Calculated properties

Compound  System  Theory  Remark  Result
free-standing ZrO<sub>2</sub> slab (parent phase: monoclinic P21/c, orientation: (001), cation layers: 6)  dopants in the surface cation layer: 1 Al for Zr and 1 interstitial H in a bare 2×1 cell of 54 Å²  r²SCAN+rVV10  not checked against measurements; includes a lasting rearrangement of the host  effective coordination number averaged over Al sites 4.0; ⟨d<sub>bond</sub>⟩ of Al 1.779 Å; average net Bader charge per Al atom 2.47 e; d<sub>min</sub>(Al–H) 2.36 Å; mean bond-vector change far from the dopant atoms 0.03 Å
free-standing HfO<sub>2</sub> slab (parent phase: monoclinic P21/c, orientation: (001), cation layers: 6)  2×1 cell, bare, 2 Al_Hf + 1 V_O per 53 Å² cell, dopants in the second cation layer  r²SCAN+rVV10  not checked against measurements  effective coordination number averaged over Al sites 4.1; separation of the closest Al–V_O pair 3.59 Å
a free-standing (110) film of 6 cation layers cut from rutile (P42/mnm) TiO2  2×1 cell, bare, doped with 1 Al for Ti and 1 interstitial H per 38 Å² cell, dopants in the second cation layer  r²SCAN+rVV10  not checked against measurements  effective coordination number averaged over Al sites 5.9; ⟨d<sub>bond</sub>⟩ of Al 1.905 Å; average net Bader charge per Al atom 2.52 e; d<sub>min</sub>(Al–H) 2.27 Å; mean bond-vector change far from the dopant atoms 0.02 Å
free-standing β-Ga<sub>2</sub>O<sub>3</sub> (100) slab (C2/m phase) with 6 cation layers  p(2×1), bare surfaces, 1 Al_Ga per 35 Å² cell in the first subsurface cation layer, hkl on a = 12.2, b = 3.0, c = 5.8 Å  r²SCAN+rVV10  not checked against measurements  effective coordination number averaged over Al sites 4.0; ⟨d<sub>bond</sub>⟩ of Al 1.771 Å; average net Bader charge per Al atom 2.49 e; mean bond-vector change far from the dopant atoms 0.00 Å